Calculated properties

r²SCAN gives a (111) slab of ZnPtGe (No. 216) (remark: on the Ge side of (111), with the saddle 0.44 eV below the gas) a barrier to splitting gaseous O2 in r2SCAN of 0.00 eV.